trigonal hafnium titanium nitride (HfTi2N3) (P-3m1, no. 164), (10-10) face, slab thickness = 7.9 Å; PBEsol; ⟨dNN⟩: 2.018 Å; film thickness t from the outermost nuclear positions: 6.760 Å; shortest interatomic contact: 1.939 Å
monoclinic Ge3SiO8 (P2/m, no. 10), substitutional F on the O site (F_O) (site 2 of 4), 12.5% F substitution; r²SCAN; calculated largest energy gap near the Fermi level: 1.026 eV; calculated HOMO-LUMO energy gap ΔEHL: 0.000 eV
alpha-NaAlO2 (R-3m), (11-20) surface, 7.2 Å film; r²SCAN; ionisation energy: 5.09 eV
(110)-oriented monoclinic intermetallic Ni3Sn2Bi2 surface (C2/m, no. 12), slab thickness = 3.9 Å; PBEsol; electron work function: 4.12 eV
AlTaO4 (C2/m), (001) surface, 6.1 Å film; PBEsol; calculated smallest valence-to-conduction band gap at the same k-point: 4.369 eV
tetragonal intermetallic V2MnCo (P4/mmm, no. 123); PBEsol; ΔHf: -0.20 eV/atom
(110)-oriented fluorite-type nickel disilicide surface, slab thickness = 5.7 Å; PBE; N(E) within ~0.2 eV of EF: 0.483 states/eV per atom
orthorhombic intermetallic FeCoPd2 (Pmmm, no. 47); PBE; N(E) within ~0.2 eV of EF: 0.982 states/eV per atom; mean Fermi velocity ⟨vF⟩: 2.809 10⁵ m/s; electron spin polarization in an energy window around EF: -70.98 %; maximum local spin moment: 3.054 Bohr magnetons
monoclinic hafnium titanate (C2/m, no. 12); LDA; calculated largest energy gap near the Fermi level: 3.182 eV; calculated HOMO-LUMO energy gap ΔEHL: 3.182 eV [experimental value: HfTiO4 (orthorhombic, Pbcn): optical gap = 3.42 eV (film, annealed, indirect allowed transition, XPS Hf:Ti 0.38:0.62, optical absorption)]
(110)-oriented zinc blende SiGe surface, hydrogen-terminated film, 3.9 Å thick; PBE (remark: doubtful: it includes the strain energy of another functional's geometry); excess energy per unit surface area vs. the bulk and free H2 molecules: 0.226 J m⁻²
cubic Zn4TeS3 (P-43m, no. 215); PET-MAD-S 1.6+D3(BJ) (machine-learned potential); maximum zone-centre phonon frequency ω_max of the modelled cell: 294.6 cm⁻¹; enthalpy of mixing ΔH_mix from the F-43m end members ZnTe and ZnS: 54.24 meV atom⁻¹
cuprostibite (dicopper antimonide), (100) face, slab thickness = 9.9 Å; PBEsol; surface energy: 0.97 J m⁻²
rhombohedral SnSi4C3Ge2 (R3m, no. 160); r²SCAN; N(E) within ~0.4 eV of EF: 0.106 states/eV per atom
TiBr3 (R-3), sheet, 1 layer; r²SCAN (remark: doubtful: the cells may be in different spin or electronic states, so their differences needn't come from the stated change); ionisation energy: 5.48 eV
trigonal HgZnSeTe (P3m1, no. 156); SevenNet-l3i5 (machine-learned potential); elastic stiffness constant C44: 12.25 GPa; isotropic Poisson ratio (VRH): 0.340; vL (polycrystal): 3.003 km/s; aggregate shear-wave velocity VS: 1.477 km/s; Debye temperature from elastic constants: 158.8 K
NiAs2 (C2/c); PBEsol; Debye temperature from elastic constants: 351.4 K
C40 chromium disilicide; PBE; unit-cell parameter a: 4.405 Å; c-axis lattice parameter: 6.361 Å; mass density: 5.041 g/cm^3; ⟨dNN⟩: 2.471 Å; shortest interatomic contact: 2.470 Å [experimental value: a = 4.431 Å (C40 type, 298 K), density = 5 g/cm³ (300 K)]
cubic PtSiS (P2_13, no. 198), neutral Pt-site vacancy (V_Pt), 24-atom cell, μi = μi(pure element); r2SCAN+rVV10 (remark: doubtful: it includes the strain energy of another functional's geometry); E_f: 4.98 eV
BaPd2As2 (P4/mmm); PBEsol; N(E) within ~0.4 eV of EF: 0.527 states/eV per atom
rhombohedral gallium indium oxide (GaInO3) (R-3, no. 148); WC (remark: doubtful: it includes the strain energy of another functional's geometry); ΔHf: -1.75 eV/atom
orthorhombic cobalt copper silicide (CoCuSi2) (Pmc2_1, no. 26); PET-OMat-S (machine-learned potential) (remark: doubtful: it relaxed to a cell whose proportions differ from the given one's by over 8%); ΔHf: -0.23 eV/atom
monoclinic vanadium molybdenum germanide (VMoGe4) (P2_1/m, no. 11); PET-MAD-S 1.6 (machine-learned potential); cell volume per atom: 15.3 Å³ per atom
(010)-oriented orthorhombic intermetallic NbMo5 surface (Cmmm, no. 65), slab thickness = 8.9 Å; PBEsol; N(E) within ~0.2 eV of EF: 0.871 states/eV per atom
orthorhombic MoGeO4 (Cmmm, no. 65); SevenNet-0 (machine-learned potential) (remark: not the ground state; doubtful: it relaxed to a cell whose proportions differ from the given one's by over 8%; without LO-TO splitting); highest-frequency Γ mode without LO–TO splitting: 726 cm⁻¹
hexagonal tantalum ditelluride (P6_3/mmc, no. 194), 2D slab, 5-layer-thick film; PBE; electron work function: 5.02 eV
YF3 (P-3m1), (10-10) surface, 17.0 Å film; AM05; ionisation energy: 8.88 eV
trigonal Sn2GeSeTe2 (P3m1, no. 156); PET-OMat-S (machine-learned potential); cell volume per atom: 30.0 Å³ per atom
orthorhombic scandium vanadium silicide (ScVSi2) (Pmn2_1, no. 31), neutral Si-site vacancy (v_Si) (next to 4 Sc, 2 Si and 3 V), supercell size: 32 atoms; PBE (remark: doubtful: the moment doesn't fit the electron count, so bands are partly filled on this k-mesh); net μ_spin per cell: 1.46 Bohr magnetons; maximum local spin moment: 0.233 Bohr magnetons
(100)-oriented monoclinic KAgSb2S4 surface (C2, no. 5), slab thickness = 10.2 Å; r²SCAN; electron affinity (EA): 3.46 eV
(0001)-oriented 4H-germanium surface, hydrogen-terminated film, 13.4 Å thick; PBE; excess energy per unit surface area vs. the bulk and free H2 molecules: 0.238 J m⁻²
rucklidgeite (PbBi2Te4), 2D slab, 1 ML; r2SCAN+rVV10; electron affinity (EA): 4.32 eV
monoclinic Al6AsP2Sb3 (Cm, no. 8), substitutional Te on the As site (Te_As), on 1 of 4 sublattice sites; PBE; unit-cell parameter a: 7.258 Å; unit-cell parameter b: 12.59 Å; c-axis lattice parameter: 7.246 Å; average of the 4 shortest interatomic distances from the doping site: 2.795 Å; lattice volume change on a per-atom basis: 1.136 %